First-principles data

| crystal | space group | system | method | remark | result |
|---|---|---|---|---|---|
| AgIn₄Ni | I422, tetragonal | (100)-oriented surface, film thickness 6.8 Å | DFT-PBE | - | mean distance to the nearest neighbour 2.682 Å; distance between the film's outermost nuclei 5.715 Å; shortest distance between two atoms 2.634 Å |
| CTa | - | (110)-oriented film, ~9 Å thick, outermost Ta replaced by Nb | DFT-PBEsol | - | mean distance to the nearest neighbour 2.155 Å; height between the outermost atoms 7.875 Å; distance from a replaced site to the nearest atom of the rest of the film 2.089 Å |
| InLaPt | P6̄2m, hexagonal | (101̄0)-oriented surface, film thickness 6.7 Å | DFT-PBE | - | mean distance to the nearest neighbour 2.892 Å; distance between the film's outermost nuclei 5.162 Å; shortest distance between two atoms 2.765 Å |
| GaInSe₂ | P3m1, trigonal | atomically thin sheet, 3 monolayers | PBE+D3(BJ) | - | mean distance to the nearest neighbour 2.572 Å; height between the outermost atoms 21.44 Å; mean spacing of the layers 8.158 Å |
| GeNi₂Si | Pmn2₁, orthorhombic | (100)-oriented surface, film thickness 3.4 Å | DFT-PBE | - | mean distance to the nearest neighbour 2.226 Å; distance between the film's outermost nuclei 2.238 Å; shortest distance between two atoms 2.181 Å |
| PtSi₂Ti | Pmn2₁, orthorhombic | (100)-oriented surface, film thickness 7.1 Å | DFT-PBE | - | mean distance to the nearest neighbour 2.428 Å; distance between the film's outermost nuclei 5.621 Å; shortest distance between two atoms 2.373 Å |
| InBi | F-43m | (110) surface, 4.8 Å film | DFT-PBE | - | mean distance to the nearest neighbour 2.931 Å; distance between the film's outermost nuclei 3.114 Å; shortest distance between two atoms 2.931 Å |
| BiLi₂LuS₄ | C2/m, monoclinic | (010)-oriented surface, film thickness 9.6 Å | DFT-PBEsol | - | mean distance to the nearest neighbour 2.530 Å; distance between the film's outermost nuclei 8.024 Å; shortest distance between two atoms 2.401 Å |
| cubic AsGa | - | (110)-oriented surface, film thickness 8.2 Å | DFT-PBE | - | mean distance to the nearest neighbour 2.470 Å; distance between the film's outermost nuclei 6.615 Å; shortest distance between two atoms 2.456 Å |
| MgO₂Zn | P3m1, trigonal | (112̄0)-oriented surface, film thickness 4.9 Å | DFT-PBE | - | mean distance to the nearest neighbour 1.925 Å; distance between the film's outermost nuclei 3.321 Å; shortest distance between two atoms 1.884 Å |
| InNiPdSb | Pmn2₁, orthorhombic | (100)-oriented surface, film thickness 5.5 Å | DFT-r2SCAN | - | mean distance to the nearest neighbour 2.538 Å; distance between the film's outermost nuclei 3.796 Å; shortest distance between two atoms 2.435 Å |
| AlF₄K | - | (100)-oriented film, thickness: approx. 7 Å, indexing: ordered cell, substitution: Br for outermost F | DFT-PBE | - | mean distance to the nearest neighbour 1.999 Å; height between the outermost atoms 7.974 Å; distance from a replaced site to the nearest atom of the rest of the film 2.332 Å |
| ZrC | R3m | (11-20) surface, 8.2 Å film | DFT-PBE | - | mean distance to the nearest neighbour 2.063 Å; distance between the film's outermost nuclei 6.605 Å; shortest distance between two atoms 1.481 Å |
| CdCl2-type Cl₂Co | - | atomically thin sheet, 2 monolayers | rVV10 | - | mean distance to the nearest neighbour 2.455 Å; height between the outermost atoms 8.399 Å; mean spacing of the layers 5.710 Å |
| CoGePtSi | P2₁, monoclinic | (100)-oriented surface, film thickness 4.8 Å | DFT-PBEsol | - | mean distance to the nearest neighbour 2.361 Å; distance between the film's outermost nuclei 3.124 Å; shortest distance between two atoms 2.330 Å |
| CsF₂K | P4/mmm, tetragonal | (110)-oriented surface, film thickness 5.7 Å | DFT-r2SCAN | - | mean distance to the nearest neighbour 2.698 Å; distance between the film's outermost nuclei 3.287 Å; shortest distance between two atoms 2.517 Å |
| ilmenite-type LiNbO3 | R-3 | (11-20) surface, 7.8 Å film | DFT-PBEsol | - | mean distance to the nearest neighbour 1.890 Å; distance between the film's outermost nuclei 8.205 Å; shortest distance between two atoms 1.778 Å |
| NbTa | Pm3̄m, cubic | (110)-oriented surface, film thickness 13.9 Å | DFT-PBEsol | - | mean distance to the nearest neighbour 2.781 Å; distance between the film's outermost nuclei 11.43 Å; shortest distance between two atoms 2.741 Å |
| B8 MgTe | - | (101̄0)-oriented surface, film thickness 10.9 Å | DFT-r2SCAN | - | mean distance to the nearest neighbour 2.929 Å; distance between the film's outermost nuclei 9.789 Å; shortest distance between two atoms 2.905 Å |
| AlBN₂ | - | atomically thin sheet | DFT-PBEsol | - | mean distance to the nearest neighbour 1.535 Å; height between the outermost atoms 0.000 Å; mean distance from B to its 3 nearest neighbours 1.507 Å; mean distance from Al to its 3 nearest neighbours 1.759 Å |
| Ge₂Si₄TaW₂ | Cm, monoclinic | (010)-oriented surface, film thickness 4.6 Å | DFT-PBEsol | - | mean distance to the nearest neighbour 2.530 Å; distance between the film's outermost nuclei 3.240 Å; shortest distance between two atoms 2.466 Å |
| AsCuN₂ | I4̄2d, tetragonal | (110)-oriented surface, film thickness 8.0 Å | DFT (LDA) | - | mean distance to the nearest neighbour 1.824 Å; distance between the film's outermost nuclei 6.861 Å; shortest distance between two atoms 1.785 Å |
| BaSi₄Sr | C222₁, orthorhombic | (110)-oriented surface, film thickness 6.7 Å | DFT-r2SCAN | - | mean distance to the nearest neighbour 2.632 Å; distance between the film's outermost nuclei 5.512 Å; shortest distance between two atoms 2.340 Å |
| AlGaSb₂ | Pmc2₁, orthorhombic | (010)-oriented surface, film thickness 22.5 Å | DFT-r2SCAN | - | mean distance to the nearest neighbour 2.651 Å; distance between the film's outermost nuclei 20.61 Å; shortest distance between two atoms 2.590 Å |
| CdSnTe₃ | R3m, rhombohedral | (112̄0)-oriented surface, film thickness 8.8 Å | DFT-PBE | - | mean distance to the nearest neighbour 2.869 Å; distance between the film's outermost nuclei 8.223 Å; shortest distance between two atoms 2.799 Å |
| C14 Cr₂Ta | - | (101̄0)-oriented surface, film thickness 4.2 Å | DFT-PBEsol | doubtful | mean distance to the nearest neighbour 2.363 Å; distance between the film's outermost nuclei 2.459 Å; shortest distance between two atoms 2.143 Å |
| VNbCN | P3m1 | (11-20) surface, 8.7 Å film | DFT-PBE | - | mean distance to the nearest neighbour 2.034 Å; distance between the film's outermost nuclei 7.292 Å; shortest distance between two atoms 1.887 Å |
| GeSc2Se2Te2 | Imm2 | (100) surface, 5.6 Å film | DFT (LDA) | - | mean distance to the nearest neighbour 2.585 Å; distance between the film's outermost nuclei 3.853 Å; shortest distance between two atoms 2.490 Å |
| Nb2C | P-3m1 | (10-10) surface, 10.8 Å film | DFT-PBE | - | mean distance to the nearest neighbour 2.158 Å; distance between the film's outermost nuclei 9.454 Å; shortest distance between two atoms 2.099 Å |
| Fe3Al | Fm-3m | (110) surface, 6.1 Å film | DFT-PBE | - | mean distance to the nearest neighbour 2.464 Å; distance between the film's outermost nuclei 4.272 Å; shortest distance between two atoms 2.416 Å |
| β-Ga2O3 | C2/m | (100) surface, 17.9 Å film | DFT-PBEsol | - | mean distance to the nearest neighbour 1.865 Å; distance between the film's outermost nuclei 16.00 Å; shortest distance between two atoms 1.827 Å |
| Si₂V | Fddd, orthorhombic | (001)-oriented surface, film thickness 8.3 Å | DFT (LDA) | - | mean distance to the nearest neighbour 2.434 Å; distance between the film's outermost nuclei 6.382 Å; shortest distance between two atoms 2.382 Å |